DFT results

| crystal | case | theory | remark | result |
|---|---|---|---|---|
| Mg at the Σ3 (112)[1-10] CTB in BCC W | substitutional solute on the W site, 8.13 atoms nm⁻² | DFT (r2SCAN) | - | shortest Mg–W interatomic distance 2.74 Å; shortest Mg-Mg contact 2.74 Å; magnesium solute charge by Bader partitioning 1.56 e; expansion normal to the boundary relative to the clean boundary 0.06 Å |
| amorphous indium gallium zinc oxide with an atomic ratio of In:Ga:Zn = 3:1:1 | Zn atom (neighbours O at 1.98, 2.02 and 2.05 Å; H at 1.63 Å; nearest metal Ga at 2.90 Å; 1.63 Å from the defect) at interstitial H (charge -1; as H on metal; nearest metals Zn at 1.6 Å, Ga at 1.8 Å, In at 3.1 Å, In at 3.3 Å and In at 3.3 Å) | DFT (r2SCAN) | such values missed their lab check; a learned potential made the glass; usually not the lowest form at this charge | ⁶⁷Zn C_Q -10.7 MHz; asymmetry parameter η of the electric field gradient tensor 0.26 |
| Si(111)–SiO₂ interface | Si atom (bonded to 4 O at 1.61 to 1.63 Å; 3.4 Å from the defect's centre; 1.7 Å into the amorphous SiO2 from the interface) at interstitial H (charge -1; 2.4 Å into the amorphous SiO2 from the interface) in a stack | hybrid DFT (HSE06) | one small model of the interface; a bond of the stack has broken | ground-state Si partial charge from intrinsic atomic orbitals 1.82 e |
| gaseous LaEt3 | name: triethyllanthanum | B2GP-PLYP-D3(BJ)//ωB97X-D3(BJ) | not checked against measurements | vertical ionization energy 7.38 eV; adiabatic ionisation energy 6.52 eV; electron affinity E(optimized neutral) − E(optimized anion) 0.18 eV; anion vertical detachment energy 0.57 eV |